Calculated properties

According to PBEsol ΔSCF on r²SCAN geometries, N at an interstitial site (N_i) in Si (charge -1, atom: Si with 1 N at 1.64 Å and 3 Si at 2.31 to 2.34 Å, 1.6 Å from the defect) (remark: such values missed their lab check; one k-point can split like atoms by about 0.3 eV; the frozen core may make Si's shifts 10 to 20% too large) has a Si 2p core-level shift relative to the perfect crystal of -0.62 eV.